Simulation summary

## S7 Ta1 Te1 W3 (Cm)
r2SCAN+D3(BJ) results
ΔE_f: -0.9 eV atom⁻¹

## C1 Cr1 N4 Nb4 (R3m)
PET-OMat-S (machine-learned potential) results
ΔE_f: -0.8 eV atom⁻¹

## Mg1 O2 Sn1 (I4mm)
PBEsol+D3(BJ) results
ΔE_f: -1.9 eV atom⁻¹

## La1 Ru4 Sb12 (Im-3)
DFT (PBEsol) results
ΔE_f: -0.4 eV atom⁻¹

## Cr1 I2 P2 W1 (P-6m2)
PET-OMat-S (machine-learned potential) results
remark: doubtful: it includes the strain energy of another functional's geometry
ΔE_f: 0.4 eV atom⁻¹

## ordered Hf0.5Zr0.5O2 (P-4m2)
DFT (PBEsol) results
ΔE_f: -3.6 eV atom⁻¹

## NbPtNi (Imm2)
MACE-MPA-0 (machine-learned potential) results
ΔE_f: -0.5 eV atom⁻¹

## ZrCuSi2 (P4/nmm)
DFT (PBEsol) results
ΔE_f: -0.6 eV atom⁻¹

## C5 Ge1 Si5 Sn1 (R3)
PET-OMAD-S (machine-learned potential) results
ΔE_f: 0.1 eV atom⁻¹

## α-GeS
DFT (PBEsol) results
remark: doubtful: it includes the strain energy of another functional's geometry
ΔE_f: -0.3 eV atom⁻¹
experimental value: formation enthalpy -69 kJ/mol (orthorhombic)

## N7 Nb5 Ta1 Ti1 (Cm)
DFT (PBEsol) results
ΔE_f: -1.3 eV atom⁻¹

## NaHgCl2 (P4/mmm)
DFT (PBE) results
ΔE_f: -1.1 eV atom⁻¹

## CuAu-ordered Ga0.5Al0.5N
PW91 results
ΔE_f: -0.9 eV atom⁻¹

## N3 Nb1 Ta1 V1 (P-6)
PET-MAD-S 1.6 (machine-learned potential) results
ΔE_f: -1.2 eV atom⁻¹

## Mg1 O3 Pb1 (R3c)
DFT (PBEsol) results
ΔE_f: -1.7 eV atom⁻¹

## Ge2 Sb1 Te5 V1 (P3m1)
DFT (r2SCAN) results
remark: doubtful: it includes the strain energy of another functional's geometry
ΔE_f: -0.2 eV atom⁻¹